Simulation summary

formula; system; theory; remark; ⟨ICOHP⟩ of F–H bonds, added F bound to 1 H [eV]; mean fluorine–hydrogen bond order (ICOBI) for added fluorine bound to 1 H
H-terminated diamond(100)-(2×1), one H per dimer atom, at an adsorbed HF density of 3.0 per nm²; 1.01 nm² cell; r2SCAN+rVV10; "a rebuilt layer, which a real surface needn't reach; from a provisional projection"; -9.21; 0.64